First-principles data

1. TaCl<sub>5</sub> bound to hydroxylated bixbyite-phase In<sub>2</sub>O<sub>3</sub>(111), areal density of bridging OH 3.4/nm², molecularly adsorbed at 0.56 per nm²: r²SCAN+rVV10 (remark: a bond of the surface opens) shortest bond length between an Cl atom of the adsorbate and an In atom of the surface 2.71 Å, shortest bond length between an Ta atom of the adsorbate and an O atom of the surface 1.80 Å, largest change in Ta-Cl bond length on adsorption 0.340 Å